Calculated properties

According to DFT-r2SCAN, an O atom (bonded to 1 In, 1 Ga and 1 Zn; 3.74 Å from the defect) at interstitial H (charge -1; as H on metal; nearest metals In at 1.8 Å, Ga at 2.8 Å, In at 3.1 Å, In at 3.1 Å and Zn at 3.2 Å) in a-InGaZnO4 (low density, 4.75 g/cc) (remark: not checked against measurements; a learned potential made the glass; usually not the lowest form at this charge; without the cell's charged background, about 0.2 eV higher per unit of positive charge; with the core hole its sign may differ) has a ΔE_B(O 1s, initial state) with respect to the pristine-film O average of 0.32 eV and a change in the atom's initial-state O 1s binding energy on introducing the defect of -0.04 eV.